Calculations on trigonal Mo$_2$LaCsO$_8$ (space group P$\bar{3}$m1) with BEEF-vdW yield an atomic volume of 24.2 Å^3/atom.
Calculations on tetragonal Ni$_2$Co$_5$Mn (space group I4/mmm) with PBEsol+SOC yield a magnetic moment per atom of 1.54 μ_B/atom.